Calculated properties

According to harmonic transition-state theory on RPBE//rev-vdW-DF2, the reaction Ti(C2H5)Br3* → TiBr3* + C2H5* on Al-terminated γ-TiAl(110) has a log10 k_fwd (s⁻¹) at 200 °C of 7.3, a log10 k_fwd (s⁻¹) at 300 °C of 8.4 and a log10 k_fwd (s⁻¹) at 400 °C of 9.2.
According to ωB97X-D3(BJ), gaseous GeMe3(iPr)⁺ (doublet, cation of: isopropyltrimethylgermane) has a Ge Hirshfeld charge of 0.52 e, a Hirshfeld charge on each CH3 ligand of 0.03 e, a q_Hirshfeld(iPr) of 0.40 e, a Ge Hirshfeld spin population of 0.19, a Hirshfeld spin on each CH₃ ligand of 0.04 and a Hirshfeld spin population on the isopropyl ligand of 0.71.
According to DFT-r2SCAN, Pca2₁ Hf0.5Zr0.5O2 with 6.25% La on cation sites, compensated by vacancies on 1.56% of O sites ((001) film at +2% biaxial strain, one quasi-random Hf15Zr15La2O63 cell, single domain, axis 1 the long one and 3 along the polarization as counted from fluorite) (remark: not checked against measurements) has a piezoelectric constant e33 of -2.15 C/m2, a piezoelectric constant e31 of -3.70 C/m2, a piezoelectric constant e32 of -2.27 C/m2, a piezoelectric constant e15 of -0.81 C/m2 and a piezoelectric constant e24 of 0.29 C/m2.
According to HSE06-D3(BJ)//r2SCAN+rVV10, the reaction GeH4(g) → GeH3* + H* (dissociative adsorption) at the two atoms of one dimer (bare Si and bare Si) on adsorbate-free Si(001)-(2×1) with one Ge atom immediately below the reaction site (2.36 nm² cell) (remark: not checked against measurements) has an E_ads before reaction (negative = bound) of -0.55 eV and a product energy referenced to the separated reactants of -2.47 eV.
According to DFT-r2SCAN, a Zn atom (bonded to 4 O at 1.95 to 2.02 Å) in amorphous InGaZnO4 (defect-free, quenched sample 3) (remark: such values missed their lab check; a learned potential made the glass) has a ⁶⁷Zn quadrupole coupling C_Q (eQV_zz/h) of -14.9 MHz and an electric-field-gradient (EFG) asymmetry η of 0.67.
At the LAK on r2SCAN geometries level, an In atom (bonded to 4 O; to 5 O without the defect; 2.09 Å from the defect) at an O vacancy holding one H (charge +1; as H on metal; the missing O was bonded to 3 In and 1 Zn; nearest metals Zn at 2.0 Å, In at 2.1 Å, In at 2.2 Å, In at 2.7 Å and Zn at 2.8 Å) in amorphous In-Zn oxide (In:Zn = 1:3) (remark: such values missed their lab check, which had only other elements; a learned potential made the glass) shows a ¹¹⁵In quadrupolar coupling constant C_Q of -285 MHz.
According to PBE0-D3(BJ)//ωB97X-D3(BJ), the gas-phase protolysis Cu(iPr-amd) + N2H4 → Cu(NH2NH) + HiPr-amd (HiPr-amd: N,N'-diisopropylacetamidine, iPr-amd: N,N'-diisopropylacetamidinate) (remark: the same calculation in ωB97M-V missed its lab check on activation energies; the saddle lies below the separated products) has an enthalpy of the singlet transition state relative to the separated reactants at 298 K of -85.7 kJ mol⁻¹.
According to DFT-PBEsol, Pca2₁ Hf0.5Zr0.5O2 with 18.8% Ga on cation sites, compensated by vacancies on 4.69% of O sites (stress-free, one quasi-random Hf13Zr13Ga6O61 cell) (remark: not checked against measurements) has a Hill bulk modulus, BH of 170 GPa and a shear modulus (Voigt–Reuss–Hill average) of 76 GPa.
According to PBE0-D3(BJ)//ωB97X-D3(BJ), the gas-phase dissociation Si(NMe2)3 → Si(NMe2)2 + NMe2 (remark: not checked against measurements) has a BDE at 0 K of 2.04 eV.
At the rev-vdW-DF2 on r2SCAN+rVV10 geometries level, the reaction Al-O + NH3 → Al-NH2 + H-O of one molecule with one Al-O bond in Zr2Al2O7 with an amorphous structure (at one 1.85 Å bond picked for a low transition state, with the attacked Al bonded to 5 O, and the leaving O to 1 Al and 3 Zr at angles of 91°, 101° and 110° to the bond) (remark: not checked against measurements; a learned potential made the glass; the search is unsure in glasses with a metal) shows a reactant complex energy with respect to the isolated molecule and the empty glass of -0.12 eV.
According to optB88-vdW//r2SCAN+rVV10, tricarbonyl(trimethylenemethane)ruthenium adsorbed on a full inhibitor layer of aniline (bound by aniline → C6H6N* + ½ H2; 2.0 per nm²), less one molecule per cell, on clean (0001) facet of Co (1.47 nm² cell) (remark: not checked against measurements) has an energy of molecular adsorption, with negative values meaning bound of -0.54 eV.
According to ωB97M-V//ωB97X-D3(BJ), the post-reaction complex of the abstraction MoOCl4 + CH3 → MoOCl3 + CH3Cl in the gas phase (doublet) (remark: not checked against measurements) has an enthalpy minus the summed enthalpies of the isolated reactants, all at 298 K of -223.2 kJ mol⁻¹.